First-principles data

With DFT-PBE, we obtain for a (001)-oriented film of O2 Si1 (thickness ≈ 9 Å, Se substituted for the outermost O) an ionization potential (IP) of 6.45 eV.